Simulation summary

Compound; Space group; Case; Theory; Remark; Result
monoclinic GaAlBSb₃; Cm, monoclinic; -; PBEsol; doubtful: the gap is so narrow that the bands may be crossed or inverted; calculated smallest direct gap 0.329 eV
orthorhombic Mg₃TeSe₂; Immm, orthorhombic; +2% biaxial (010) strain at constant perpendicular cell length; PBEsol; -; calculated smallest direct gap 0.743 eV
rhombohedral carbon bisulfide; R3̄c, rhombohedral; -; HSE12; -; calculated smallest direct gap 4.589 eV
trigonal GaAlPAs; P3m1, trigonal; +3% (0001) biaxial strain; HSE06; -; "calculated smallest direct gap 1.546 eV; hole mass (harmonic mean over directions) 0.329 m_e"
trigonal Na₂Ta₂Se₃S; P3m1, trigonal; -1% (0001) biaxial strain; B1WC; -; calculated smallest direct gap 2.006 eV
triclinic C₆H₆N₂O₂Te; P1̄, triclinic; at 2 GPa; LDA; -; calculated smallest direct gap 2.009 eV
post-aragonite CaCO3; Pmmn; -; LAK; -; calculated smallest direct gap 5.217 eV
In2Ga5P5Sb2; R3m; at 1.5 GPa; HSE06; -; calculated smallest direct gap 0.449 eV